{"formula": "gas-phase ion-pair formation e⁻ + SnCl4(py) → SnCl3(py)⁺ + Cl⁻ + e⁻", "case": "py: pyridine", "xc": "B2GP-PLYP-D3(BJ)//ωB97X-D3(BJ)", "remark": "not checked against measurements", "Eth (thermochemical, 0 K) [eV]": 6.20}
{"formula": "loss of CH₃⁺ from gaseous C₃H₆⁺ to leave neutral C₂H₃", "case": "parent molecule: propene", "xc": "ωB97M-V//ωB97X-D3(BJ)", "remark": "not checked against measurements", "E_diss at 0 K [eV]": 4.62}